Calculated properties

Compound; Space group; System; Functional; Remark; Result
YGa3; C2/m; neutral He interstitial, 36-atom cell; r²SCAN; -; electronic DOS in a window of about ±0.4 eV centered on the Fermi energy 0.294 states/eV per atom
Dy4Ir7Ge6; Im-3m; -; r²SCAN; -; "electronic DOS in a window of about ±0.4 eV centered on the Fermi energy 0.790 states/eV per atom; spin polarization near the Fermi level -57.08 %; max. atomic spin moment m_s 4.773 μB"
Sc2IrCu; P4/mmm; neutral Cu vacancy, 32-atom cell; HSE; -; electronic DOS in a window of about ±0.4 eV centered on the Fermi energy 0.463 states/eV per atom
double perovskite Sr2IrCuO6; -; -; GGA-PBEsol; not the ground state; "electronic DOS in a window of about ±0.4 eV centered on the Fermi energy 0.503 states/eV per atom; spin polarization near the Fermi level 14.29 %; max. atomic spin moment m_s 1.034 μB"
In8N7As; Pm; neutral In vacancy (site 8 of 8), 32-atom cell; GGA-PBEsol; -; electronic DOS in a window of about ±0.4 eV centered on the Fermi energy 0.103 states/eV per atom
Be6Nb8V; P4/mbm; intermediate pair configuration; r²SCAN; -; "electronic DOS in a window of about ±0.4 eV centered on the Fermi energy 0.940 states/eV per atom; pair association energy (negative favors association) 0.003 eV"
Y5Ga2Sn; Fmmm; neutral Sn antisite on the Ga site, simulation box of 32 atoms; r²SCAN; -; electronic DOS in a window of about ±0.4 eV centered on the Fermi energy 0.892 states/eV per atom
Mo3CP; Cmcm; -; r2SCAN+D3(BJ)-ATM; -; electronic DOS in a window of about ±0.4 eV centered on the Fermi energy 0.650 states/eV per atom